Relaxed structures from a DFT study of CH3NCH2 adsorbed on Al-terminated Ni2Al3(10-11)

They can include metastable forms and reference structures, such as a clean host or a free molecule. Learned potentials proposed many of the starting structures, and made any amorphous part.

A slab (Al60C2H5NNi30), relaxed in rev-vdW-DF2 with the first 50 atoms held:
98
Lattice="11.7163 0 0 -5.5533 10.3166 0 0 0 25" pbc="T T F"
Al 5.361 1.13 6
Al 1.908 3.193 6
Al -1.546 5.256 6
Al 6.716 7.32 6
Al 3.262 9.383 6
Al 2.685 0.572 6.107
Al 8.154 1.882 6.054
Al -0.769 2.635 6.107
Al 4.7 3.946 6.054
Al 7.493 4.698 6.107
Al 1.246 6.009 6.054
Al 4.039 6.762 6.107
Al -2.208 8.072 6.054
Al 0.585 8.825 6.107
Al 6.055 10.136 6.054
Ni 9.837 0.777 7.418
Ni 6.383 2.841 7.418
Ni 2.929 4.904 7.418
Ni -0.524 6.967 7.418
Ni -3.978 9.031 7.418
Ni 7.162 0.221 7.528
Ni 3.708 2.284 7.528
Ni 0.254 4.348 7.528
Ni -3.2 6.411 7.528
Ni 5.063 8.474 7.528
Al 2.598 0.427 8.839
Al -0.856 2.49 8.839
Al 7.407 4.553 8.839
Al 3.953 6.617 8.839
Al 0.499 8.68 8.839
Al 5.391 1.179 8.892
Al 8.184 1.932 8.946
Al 1.937 3.243 8.892
Al 4.73 3.995 8.946
Al -1.517 5.306 8.892
Al 1.276 6.059 8.946
Al 6.746 7.369 8.892
Al -2.178 8.122 8.946
Al 3.292 9.433 8.892
Al 6.085 10.185 8.946
Ni 7.074 0.074 10.257
Ni 3.62 2.138 10.257
Ni 0.166 4.201 10.257
Ni -3.287 6.264 10.257
Ni 4.975 8.328 10.257
Ni 0.945 1.582 10.366
Ni 9.207 3.645 10.366
Ni 5.753 5.708 10.366
Ni 2.299 7.771 10.366
Ni -1.155 9.835 10.366
Al 4.639 3.862 11.629
Al 1.202 5.936 11.649
Al 2.596 0.436 11.708
Al 5.408 1.222 11.743
Al 8.096 1.79 11.652
Al -0.841 2.504 11.697
Al 7.425 4.581 11.706
Al -1.486 5.351 11.748
Al 3.962 6.642 11.717
Al -2.277 7.982 11.659
Al 3.342 9.501 11.698
Al 6.009 10.041 11.69
Al 1.955 3.286 11.784
Al 6.748 7.41 11.8
Al 0.54 8.72 11.752
Ni 9.111 3.493 13.137
Ni -1.258 9.662 13.142
Ni 0.841 1.411 13.224
Ni 6.434 2.893 13.226
Ni 5.641 5.511 13.158
Ni 9.885 0.883 13.252
Ni 2.987 4.996 13.301
Ni -0.501 7.04 13.263
Ni 2.199 7.574 13.276
Ni -3.967 9.109 13.298
Al 3.031 9.524 14.327
Al 5.47 1.033 14.425
Al 4.553 3.629 14.393
Al -1.66 5.293 14.446
Al 1.029 5.684 14.418
Al 2.766 0.63 14.457
Al 8.083 1.774 14.489
Al -0.73 2.759 14.451
Al 1.918 3.163 14.495
Al 7.476 4.653 14.484
Al 4.127 6.855 14.461
Al 6.841 7.188 14.522
Al -2.323 7.934 14.485
Al 0.519 8.78 14.563
Al 5.914 10.007 14.562
N 5.409 7.49 15.872
C 5.468 8.938 16.245
H 5.365 5.565 16.789
H 4.539 9.244 16.766
H 6.297 9.069 16.972
C 5.375 6.629 17.076
H 4.475 6.843 17.678
H 6.265 6.809 17.704

A slab (Al60C2H5NNi30), relaxed in rev-vdW-DF2 with the first 50 atoms held:
98
Lattice="11.7163 0 0 -5.5533 10.3166 0 0 0 25" pbc="T T F"
Al 5.361 1.13 6
Al 1.908 3.193 6
Al -1.546 5.256 6
Al 6.716 7.32 6
Al 3.262 9.383 6
Al 2.685 0.572 6.107
Al 8.154 1.882 6.054
Al -0.769 2.635 6.107
Al 4.7 3.946 6.054
Al 7.493 4.698 6.107
Al 1.246 6.009 6.054
Al 4.039 6.762 6.107
Al -2.208 8.072 6.054
Al 0.585 8.825 6.107
Al 6.055 10.136 6.054
Ni 9.837 0.777 7.418
Ni 6.383 2.841 7.418
Ni 2.929 4.904 7.418
Ni -0.524 6.967 7.418
Ni -3.978 9.031 7.418
Ni 7.162 0.221 7.528
Ni 3.708 2.284 7.528
Ni 0.254 4.348 7.528
Ni -3.2 6.411 7.528
Ni 5.063 8.474 7.528
Al 2.598 0.427 8.839
Al -0.856 2.49 8.839
Al 7.407 4.553 8.839
Al 3.953 6.617 8.839
Al 0.499 8.68 8.839
Al 5.391 1.179 8.892
Al 8.184 1.932 8.946
Al 1.937 3.243 8.892
Al 4.73 3.995 8.946
Al -1.517 5.306 8.892
Al 1.276 6.059 8.946
Al 6.746 7.369 8.892
Al -2.178 8.122 8.946
Al 3.292 9.433 8.892
Al 6.085 10.185 8.946
Ni 7.074 0.074 10.257
Ni 3.62 2.138 10.257
Ni 0.166 4.201 10.257
Ni -3.287 6.264 10.257
Ni 4.975 8.328 10.257
Ni 0.945 1.582 10.366
Ni 9.207 3.645 10.366
Ni 5.753 5.708 10.366
Ni 2.299 7.771 10.366
Ni -1.155 9.835 10.366
Al 8.124 1.809 11.644
Al 4.675 3.861 11.649
Al 1.988 3.318 11.672
Al 7.428 4.548 11.713
Al 1.174 5.936 11.655
Al 3.982 6.659 11.713
Al -2.267 8.012 11.653
Al 0.482 8.703 11.719
Al 3.302 9.486 11.736
Al 5.995 10.032 11.664
Al 2.653 0.469 11.77
Al 5.443 1.214 11.776
Al -0.838 2.557 11.762
Al -1.517 5.354 11.793
Al 6.782 7.402 11.769
Ni 0.857 1.421 13.04
Ni 9.88 0.838 13.204
Ni 2.986 5.016 13.202
Ni 5.654 5.525 13.219
Ni 2.191 7.613 13.164
Ni 6.437 2.937 13.286
Ni 9.133 3.391 13.34
Ni -0.473 7.038 13.303
Ni -3.958 9.122 13.265
Ni -1.331 9.638 13.339
Al 1.843 3.243 14.282
Al 7.93 1.493 14.379
Al 4.504 3.697 14.429
Al 7.624 4.867 14.422
Al -2.455 7.656 14.386
Al 0.663 8.966 14.44
Al 3.331 9.324 14.413
Al 5.222 1.169 14.473
Al -1.361 5.072 14.491
Al 1.183 5.841 14.476
Al 4.038 6.778 14.496
Al 6.611 7.38 14.464
Al 5.935 10.009 14.566
Al 2.524 0.596 14.688
Al -0.646 2.365 14.708
N -0.031 0.93 16.093
C 1.433 0.845 16.435
H 9.777 0.84 17.018
H 1.741 1.734 17.019
H -3.98 10.283 17.097
C 10.844 0.814 17.297
H 5.483 10.183 17.829
H -0.671 1.647 17.993

A slab (Al60C2H5NNi30), relaxed in rev-vdW-DF2 with the first 50 atoms held:
98
Lattice="11.7163 0 0 -5.5533 10.3166 0 0 0 25" pbc="T T F"
Al 5.361 1.13 6
Al 1.908 3.193 6
Al -1.546 5.256 6
Al 6.716 7.32 6
Al 3.262 9.383 6
Al 2.685 0.572 6.107
Al 8.154 1.882 6.054
Al -0.769 2.635 6.107
Al 4.7 3.946 6.054
Al 7.493 4.698 6.107
Al 1.246 6.009 6.054
Al 4.039 6.762 6.107
Al -2.208 8.072 6.054
Al 0.585 8.825 6.107
Al 6.055 10.136 6.054
Ni 9.837 0.777 7.418
Ni 6.383 2.841 7.418
Ni 2.929 4.904 7.418
Ni -0.524 6.967 7.418
Ni -3.978 9.031 7.418
Ni 7.162 0.221 7.528
Ni 3.708 2.284 7.528
Ni 0.254 4.348 7.528
Ni -3.2 6.411 7.528
Ni 5.063 8.474 7.528
Al 2.598 0.427 8.839
Al -0.856 2.49 8.839
Al 7.407 4.553 8.839
Al 3.953 6.617 8.839
Al 0.499 8.68 8.839
Al 5.391 1.179 8.892
Al 8.184 1.932 8.946
Al 1.937 3.243 8.892
Al 4.73 3.995 8.946
Al -1.517 5.306 8.892
Al 1.276 6.059 8.946
Al 6.746 7.369 8.892
Al -2.178 8.122 8.946
Al 3.292 9.433 8.892
Al 6.085 10.185 8.946
Ni 7.074 0.074 10.257
Ni 3.62 2.138 10.257
Ni 0.166 4.201 10.257
Ni -3.287 6.264 10.257
Ni 4.975 8.328 10.257
Ni 0.945 1.582 10.366
Ni 9.207 3.645 10.366
Ni 5.753 5.708 10.366
Ni 2.299 7.771 10.366
Ni -1.155 9.835 10.366
Al 1.205 5.921 11.642
Al -2.257 7.993 11.631
Al 2.602 0.407 11.654
Al 8.111 1.803 11.652
Al -0.854 2.525 11.717
Al 4.636 3.866 11.659
Al 7.41 4.564 11.715
Al 0.519 8.695 11.691
Al 5.98 10.017 11.698
Al 5.415 1.226 11.775
Al 1.951 3.272 11.809
Al -1.498 5.36 11.76
Al 3.98 6.652 11.757
Al 6.787 7.399 11.76
Al 3.3 9.488 11.757
Ni 0.855 1.428 13.049
Ni 9.076 3.47 13.242
Ni 5.63 5.524 13.227
Ni -0.482 7.096 13.231
Ni 2.206 7.566 13.213
Ni -1.231 9.641 13.179
Ni 9.94 0.84 13.273
Ni 6.443 2.926 13.302
Ni 2.947 4.936 13.308
Ni -3.959 9.135 13.262
Al 2.769 0.656 14.334
Al 8.022 1.527 14.4
Al 4.496 3.615 14.432
Al -1.543 5.263 14.447
Al 1.028 5.706 14.385
Al 6.515 7.464 14.438
Al -2.443 7.769 14.37
Al 0.714 8.924 14.426
Al 3.491 9.268 14.42
Al 5.393 1.088 14.483
Al -0.782 2.671 14.505
Al 7.543 4.873 14.457
Al 1.808 3.07 14.635
Al 3.987 6.674 14.572
Al 6.136 10.217 14.746
N 0.395 2.489 16.07
C 0.341 1.024 16.433
H 1.265 0.738 16.974
H 0.305 4.393 17.004
H 11.224 0.892 17.151
C 0.291 3.325 17.278
H -0.646 3.121 17.826
H 1.138 3.121 17.957

A slab (Al60C2H5NNi30), relaxed in rev-vdW-DF2 with the first 50 atoms held:
98
Lattice="11.7163 0 0 -5.5533 10.3166 0 0 0 25" pbc="T T F"
Al 5.361 1.13 6
Al 1.908 3.193 6
Al -1.546 5.256 6
Al 6.716 7.32 6
Al 3.262 9.383 6
Al 2.685 0.572 6.107
Al 8.154 1.882 6.054
Al -0.769 2.635 6.107
Al 4.7 3.946 6.054
Al 7.493 4.698 6.107
Al 1.246 6.009 6.054
Al 4.039 6.762 6.107
Al -2.208 8.072 6.054
Al 0.585 8.825 6.107
Al 6.055 10.136 6.054
Ni 9.837 0.777 7.418
Ni 6.383 2.841 7.418
Ni 2.929 4.904 7.418
Ni -0.524 6.967 7.418
Ni -3.978 9.031 7.418
Ni 7.162 0.221 7.528
Ni 3.708 2.284 7.528
Ni 0.254 4.348 7.528
Ni -3.2 6.411 7.528
Ni 5.063 8.474 7.528
Al 2.598 0.427 8.839
Al -0.856 2.49 8.839
Al 7.407 4.553 8.839
Al 3.953 6.617 8.839
Al 0.499 8.68 8.839
Al 5.391 1.179 8.892
Al 8.184 1.932 8.946
Al 1.937 3.243 8.892
Al 4.73 3.995 8.946
Al -1.517 5.306 8.892
Al 1.276 6.059 8.946
Al 6.746 7.369 8.892
Al -2.178 8.122 8.946
Al 3.292 9.433 8.892
Al 6.085 10.185 8.946
Ni 7.074 0.074 10.257
Ni 3.62 2.138 10.257
Ni 0.166 4.201 10.257
Ni -3.287 6.264 10.257
Ni 4.975 8.328 10.257
Ni 0.945 1.582 10.366
Ni 9.207 3.645 10.366
Ni 5.753 5.708 10.366
Ni 2.299 7.771 10.366
Ni -1.155 9.835 10.366
Al -2.237 7.999 11.644
Al 6.03 10.05 11.649
Al 2.619 0.422 11.713
Al 8.082 1.809 11.655
Al -0.826 2.533 11.713
Al 4.641 3.885 11.654
Al 7.39 4.576 11.719
Al -1.506 5.36 11.736
Al 1.186 5.905 11.664
Al 3.343 9.508 11.672
Al 5.391 1.228 11.793
Al 1.973 3.275 11.769
Al 4.007 6.659 11.769
Al 6.797 7.404 11.776
Al 0.517 8.747 11.762
Ni 2.212 7.611 13.04
Ni 9.894 0.889 13.202
Ni 0.846 1.398 13.219
Ni 9.099 3.486 13.164
Ni -0.481 7.029 13.204
Ni 6.435 2.912 13.302
Ni 2.95 4.995 13.265
Ni 5.577 5.511 13.338
Ni -3.924 9.127 13.286
Ni -1.228 9.581 13.34
Al 3.198 9.433 14.281
Al 2.815 0.74 14.422
Al 4.453 3.531 14.386
Al 7.571 4.84 14.44
Al -1.477 5.198 14.413
Al -2.432 7.683 14.379
Al 5.859 9.888 14.429
Al 5.546 0.946 14.491
Al 8.091 1.714 14.476
Al -0.77 2.651 14.496
Al 1.803 3.254 14.463
Al 6.577 7.359 14.473
Al 1.127 5.883 14.567
Al 3.879 6.786 14.688
Al 0.709 8.556 14.708
N 1.325 7.121 16.093
C 2.788 7.037 16.435
H -0.584 7.03 17.017
H 3.096 7.927 17.017
H 2.93 6.16 17.097
C 0.482 7.007 17.297
H 0.677 6.061 17.832
H 0.682 7.843 17.99
